Simulation summary

Al12NiCu (space group R-3), uniaxially strained by -1% along [11-20] / EAM (force field) / volume: 16 Å^3/atom